{"compound": "4H-SiC(0001), with one H on each top Si atom", "system": "etch step (*C)3SiH + CH3(g) → (*C)3Si• + CH4(g) (CH3• taking H), 0.98 nm² cell", "method": "transition-state theory on rev-vdW-DF2//r2SCAN+rVV10", "remark": "r2SCAN+rVV10 missed its lab check on barriers; on the hexagonally stacked one of this polytype's two terraces; semilocal DFT tends to lower or remove radicals' barriers", "base-10 logarithm of the reaction rate in s⁻¹ per unoccupied site, starting from the gaseous reactant at 1 Torr and 250 °C": 4.9, "base-10 logarithm of the reaction rate in s⁻¹ per unoccupied site, starting from the gaseous reactant at 1 Torr and 600 °C": 4.9}